Calculated properties

crystal, system, method, remark, result
amorphous oxide of In and Ga in the atomic ratio 1:5, "Ga atom (bonded to 4 O; 3.82 Å from the defect) at an O vacancy holding one H (charge +1; as H on metal; the missing O was bonded to 3 Ga; nearest metals Ga at 1.7 Å, Ga at 2.1 Å, Ga at 2.2 Å, Ga at 3.4 Å and Ga at 3.6 Å)", r²SCAN, such values missed their lab check; a learned potential made the glass; the structure isn't a minimum in HSE06, ⁷¹Ga quadrupolar coupling constant C_Q 25.1 MHz; electric field gradient asymmetry parameter 0.76
non-crystalline In–Ga–Zn oxide with [In]:[Ga]:[Zn] = 2:3:1, "Ga atom (bonded to 5 O at 1.84 to 2.31 Å), quenched structure 8, no defects", r²SCAN, such values missed their lab check; a learned potential made the glass, ⁷¹Ga quadrupolar coupling constant C_Q -11.7 MHz; electric field gradient asymmetry parameter 0.58
amorphous oxide of Ga and Zn in the atomic ratio 1:2, "Ga atom (bonded to 4 O; 3.80 Å from the defect) at interstitial H (charge -1; as a hydroxyl; nearest metals Zn at 2.5 Å, Ga at 2.5 Å, Zn at 2.6 Å, Zn at 2.7 Å and Zn at 3.0 Å)", r²SCAN, "such values missed their lab check; a learned potential made the glass; metals trap two of the electrons, and in HSE06 such forms are almost never as stable as charge +1; includes a lasting rearrangement of the glass", ⁷¹Ga quadrupolar coupling constant C_Q 16.1 MHz; electric field gradient asymmetry parameter 0.57
amorphous oxide of Ga and Zn in the atomic ratio 1:1, "Ga atom (bonded to 4 O; 2.44 Å from the defect) at interstitial H (charge -1; as a hydroxyl; nearest metals Zn at 2.2 Å, Zn at 2.3 Å, Ga at 2.4 Å, Ga at 2.5 Å and Zn at 2.6 Å)", LAK on r2SCAN geometries, such values missed their lab check; a learned potential made the glass; metals trap two of the electrons; includes a lasting rearrangement of the glass, ⁷¹Ga quadrupolar coupling constant C_Q 22.3 MHz
amorphous oxide of In and Ga in the atomic ratio 1:2, "Ga atom (bonded to 5 O; 3.14 Å from the defect) at interstitial H (charge -1; as H on metal; nearest metals Ga at 1.5 Å, Ga at 2.5 Å, Ga at 3.0 Å, Ga at 3.1 Å and Ga at 3.3 Å)", HSE06 on r2SCAN geometries, such values missed their lab check; a learned potential made the glass; usually not the lowest form at this charge, ⁷¹Ga quadrupolar coupling constant C_Q -13.9 MHz
amorphous oxide of In and Ga in the atomic ratio 3:1, "Ga atom (with a share of the trapped electrons; neighbours O at 1.86, 1.92 and 2.02 Å; nearest metal In at 2.68 Å; 2.37 Å from the defect) at interstitial H (charge -1; as a hydroxyl; nearest metals Ga at 2.3 Å, Ga at 2.4 Å, In at 2.8 Å, In at 3.0 Å and In at 3.1 Å)", r²SCAN, "such values missed their lab check; a learned potential made the glass; it may ionize in a larger cell; metals trap two of the electrons, and in HSE06 such forms are almost never as stable as charge +1", ⁷¹Ga quadrupolar coupling constant C_Q -16.7 MHz; electric field gradient asymmetry parameter 0.61
amorphous oxide of Ga and Zn in the atomic ratio 5:1, "Ga atom (bonded to 5 O; to 4 O without the defect; 3.37 Å from the defect) at interstitial H (charge -1; as a hydroxyl; nearest metals Ga at 2.5 Å, Ga at 2.5 Å, Ga at 2.5 Å, Zn at 2.6 Å and Ga at 3.2 Å)", LAK on r2SCAN geometries, such values missed their lab check; a learned potential made the glass; metals trap two of the electrons, ⁷¹Ga quadrupolar coupling constant C_Q -21.1 MHz
amorphous In-Ga-Zn oxide (In:Ga:Zn = 3:1:2), "Ga atom (bonded to 4 O; 3.94 Å from the defect) at interstitial H (charge -1; as a hydroxyl; nearest metals Ga at 2.4 Å, Ga at 2.5 Å, In at 2.6 Å, In at 2.7 Å and Zn at 3.2 Å)", HSE06 on r2SCAN geometries, "such values missed their lab check; a learned potential made the glass; it may ionize in a larger cell; metals trap two of the electrons, and in HSE06 such forms are almost never as stable as charge +1", ⁷¹Ga quadrupolar coupling constant C_Q -16.5 MHz
non-crystalline In–Ga–Zn oxide with [In]:[Ga]:[Zn] = 1:3:2, "Ga atom (bonded to 5 O; to 4 O without the defect; 2.37 Å from the defect) at interstitial H (charge +1; as a hydroxyl; nearest metals Ga at 2.4 Å, Zn at 2.6 Å, In at 3.0 Å, Ga at 3.1 Å and Zn at 3.3 Å)", LAK on r2SCAN geometries, "such values missed their lab check; a learned potential made the glass; the sign means little, as η is near 1", ⁷¹Ga quadrupolar coupling constant C_Q 13.5 MHz
amorphous oxide of Ga and Zn in the atomic ratio 2:1, "Ga atom (bonded to 5 O at 1.88 to 1.96 Å), quenched structure 8, no defects", r²SCAN, such values missed their lab check; a learned potential made the glass, ⁷¹Ga quadrupolar coupling constant C_Q -16.3 MHz; electric field gradient asymmetry parameter 0.67
amorphous oxide of In and Ga in the atomic ratio 1:1, "Ga atom (bonded to 4 O at 1.82 to 1.87 Å), quenched structure 7, no defects", HSE06 on r2SCAN geometries, such values missed their lab check; a learned potential made the glass, ⁷¹Ga quadrupolar coupling constant C_Q 12.3 MHz
non-crystalline In–Ga–Zn oxide with [In]:[Ga]:[Zn] = 3:2:1, "Ga atom (bonded to 5 O; 3.06 Å from the defect) at interstitial H (charge -1; as H on metal; nearest metals In at 1.8 Å, Ga at 2.5 Å, Zn at 2.7 Å, In at 3.0 Å and Ga at 3.1 Å)", LAK on r2SCAN geometries, such values missed their lab check; a learned potential made the glass; usually not the lowest form at this charge, ⁷¹Ga quadrupolar coupling constant C_Q 26.3 MHz
amorphous In-Ga-Zn oxide (In:Ga:Zn = 1:4:1), "Ga atom (bonded to 4 O; 2.76 Å from the defect) at interstitial H (charge -1; as H on metal; nearest metals Ga at 1.8 Å, In at 1.9 Å, Ga at 2.8 Å, Ga at 3.0 Å and Zn at 3.2 Å)", LAK on r2SCAN geometries, such values missed their lab check; a learned potential made the glass; usually not the lowest form at this charge, ⁷¹Ga quadrupolar coupling constant C_Q 13.4 MHz
a-InGaZnO₄ cooled at a rate of 3 × 10¹² K/s, "Ga atom (bonded to 4 O; 2.87 Å from the defect) at interstitial H (charge -1; as a hydroxyl; nearest metals Zn at 2.5 Å, In at 2.6 Å, In at 2.7 Å, In at 2.7 Å and In at 2.7 Å)", HSE06 on r2SCAN geometries, "such values missed their lab check; a learned potential made the glass; metals trap two of the electrons, and in HSE06 such forms are almost never as stable as charge +1; includes a lasting rearrangement of the glass", ⁷¹Ga quadrupolar coupling constant C_Q -10.6 MHz
non-crystalline In–Ga–Zn oxide with [In]:[Ga]:[Zn] = 5:1:6, "Ga atom (bonded to 5 O; 3.66 Å from the defect) at an O vacancy with one H 2.7 Å away (charge -1; as H on metal; the missing O was bonded to 1 In and 3 Zn; the metals nearest to the vacant site are Zn at 1.6 Å, Zn at 1.8 Å, In at 2.0 Å, Zn at 2.2 Å and Zn at 3.1 Å)", r²SCAN, "such values missed their lab check; a learned potential made the glass; it may ionize in a larger cell; metals trap two of the electrons, and in HSE06 such forms are almost never as stable as charge +1", ⁷¹Ga quadrupolar coupling constant C_Q -21.9 MHz; electric field gradient asymmetry parameter 0.59
non-crystalline Ga₂O₃, "Ga atom (bonded to 4 O; 3.22 Å from the defect) at interstitial H (charge -1; as H on metal; nearest metals Ga at 1.6 Å, Ga at 2.3 Å, Ga at 3.0 Å, Ga at 3.1 Å and Ga at 3.2 Å)", HSE06 on r2SCAN geometries, such values missed their lab check; a learned potential made the glass; usually not the lowest form at this charge, ⁷¹Ga quadrupolar coupling constant C_Q -18.9 MHz